Calculated properties

According to DD-PBE0 on HSE06 geometries, an iridium atom occupying an indium lattice site in bixbyite In₂O₃ (space group Ia3̄) (charge +3, spin 3/2, on the In site with 6 O at a mean 2.18 Å, about S6 symmetry, nucleus: In with 6 O at 2.12 to 2.26 Å, 6.12 Å from the atom with the most spin, mean of 6 alike) (remark: the isotropic part lacks core polarization) has an isotropic hyperfine coupling constant a_iso for ¹¹⁵In of -2.01 MHz and an axial component of the ¹¹⁵In hyperfine tensor, (A∥ − a_iso)/2 of 0.11 MHz.

According to PBEsol on HSE06 geometries, a complex of a substitutional indium impurity and chromium at an interstitial site in diamond cubic Si (space group Fd3̄m) (charge +1, spin 2, about Cs symmetry, nucleus: In with 4 Si at 2.45 to 2.68 Å and 1 Cr at 2.61 Å, part of the defect, 2.61 Å from the atom with the most spin) (remark: rough, as it's sensitive to the k-mesh; the isotropic part lacks core polarization) has an isotropic hyperfine coupling constant a_iso for ¹¹⁵In of 2.23 MHz and an axial component of the ¹¹⁵In hyperfine tensor, (A∥ − a_iso)/2 of -7.72 MHz.

At the r2SCAN on HSE06 geometries level, C on P's site next to Cd on In's site in zinc-blende InP (space group F-43m) (charge -1, spin 1/2, about C3v symmetry, nucleus: In with 4 P at 2.55 to 2.56 Å, 4.68 Å from the atom with the most spin, mean of 3 alike) (remark: the isotropic part lacks core polarization; in a test radical the isotropic part was over 25% off the all-electron value) shows an isotropic hyperfine coupling constant a_iso for ¹¹⁵In of -16.8 MHz and an axial component of the ¹¹⁵In hyperfine tensor, (A∥ − a_iso)/2 of -0.54 MHz.